First-principles data

## Zr$_{2}$Nb$_{2}$C$_{3}$ (No. 166)
DFT-r2SCAN results
magnetization M: 0.0 Bohr magnetons per atom

## Ba$_{3}$(BO$_{3}$)P (No. 194)
r2SCAN+rVV10 results
density: 4.73 g/cm^3
formation energy with respect to competing phases: -35 meV/atom
crystal binding energy relative to isolated atoms: 5.68 eV atom⁻¹

## ZnAl$_{2}$O$_{4}$ spinel
r2SCAN with independent particles and HSE06's gap, at long wavelengths results
long-wavelength birefringence in the independent-particle approximation: 0.000
independent-particle refractive index in the long-wavelength limit: 1.74
observed: refractive index = 1.805 (spinel, at 589 nm, artificial)

## Rb2AgRhCl6 (P-3m1)
r2SCAN+rVV10 results
calculated Kane energy E$_{P}$ of the lowest direct interband transition: 0.00 eV

## MoAlGe (No. 153)
DFT-r2SCAN results
density: 7.26 g/cm^3
formation energy with respect to competing phases: -12 meV/atom
crystal binding energy relative to isolated atoms: 4.63 eV atom⁻¹
electronic DOS g(E$_{F}$): 0.65 per eV per atom

## TiSn$_{2}$O$_{4}$ (No. 55), non-spin-polarized
r2SCAN+rVV10 results
density: 5.50 g/cm^3
crystal binding energy relative to isolated atoms: 5.58 eV atom⁻¹

## Dy2Se2S (Immm)
DFT-HSE06 results
remark: 4f levels left out
calculated E$_{gap}$: 1.8 eV

## BiBO$_{3}$ (No. 14)
Boltzmann equation in r2SCAN results
ratio of coherence conductivity κ$_{c}$ to total lattice thermal conductivity κ$_{L}$ at 300 K (BTE with the r2SCAN functional): 17.93 %
max/min LTC anisotropy at 300 K (DFT-r2SCAN + BTE): 1.48
lattice thermal conductivity along the least conductive direction at 300 K (BTE, r2SCAN): 1.65 W m⁻¹ K⁻¹
r2SCAN BTE mode-averaged phonon linewidth normalized by frequency at 300 K: 3.39 %
Tr(κ$_{L}$)/3 (r2SCAN, T = 300 K): 2.06 W m⁻¹ K⁻¹

## Zr$_{3}$NiH (No. 63)
DFT-r2SCAN results
magnetization M: 0.0 Bohr magnetons per atom

## HgGa$_{2}$Se$_{2}$ (No. 166)
r2SCAN+D4 results
magnetization M: 0.0 Bohr magnetons per atom

## HfFe6Ge6-type GdMn$_{6}$Ge$_{6}$, (11$\bar{2}$2) face
DFT-r2SCAN results
work function Φ: 4.0 eV

## ZrNiAl-type LaPdSn
r2SCAN+rVV10 results
density: 8.51 g/cm^3
formation energy with respect to competing phases: -54 meV/atom
crystal binding energy relative to isolated atoms: 5.05 eV atom⁻¹
electronic DOS g(E$_{F}$): 0.24 per eV per atom

## CaBi$_{3}$O$_{7}$ (No. 62)
DFT-r2SCAN results
magnetization M: 0.0 Bohr magnetons per atom

## ilmenite-type MgGeO$_{3}$
DFT-r2SCAN results
formation energy from the elements: -2.3 eV atom⁻¹
observed: MgGeO3 (phase not stated): formation enthalpy = -1208.3 kJ/mol (298 K)

## Ba$_{3}$MoN$_{3}$ (No. 176)
Boltzmann equation in r2SCAN results
ratio of coherence conductivity κ$_{c}$ to total lattice thermal conductivity κ$_{L}$ at 300 K (BTE with the r2SCAN functional): 5.03 %
r2SCAN BTE mode-averaged phonon linewidth normalized by frequency at 300 K: 3.49 %

## NaCuO$_{2}$ (No. 12)
a search for surface states (r2SCAN+U) results
calculated surface band gap: 1.05 eV